Simulation summary

Ti2N (space group P42/mnm), Au on N's site; r²SCAN (remark: not checked against measurements); solution energy (against bulk Au and N2) 8.21 eV